Simulation summary

ωB97X-D3(BJ) predicts that gaseous SbMe2(NiPr2)⁻ (doublet, anion of: (diisopropylamido)dimethylantimony) (remark: the ion is at best metastable) has a highest Hirshfeld spin population on one methyl ligand of 0.13 and a Hirshfeld spin population on the diisopropylamido ligand of 0.26.